* Ru5PdGe2Si [Amm2]: PBEsol volume 14.0 Å^3/atom